Simulation summary

gas-phase oxidative addition of H2O to Pt(CH3)2(CO)2 to form PtH(CH3)2(OH)(CO)2
functional: ωB97X-D3(BJ)
remark: the path may end in a higher isomer of the product
Hirshfeld charge on the Pt in the product: 0.45 e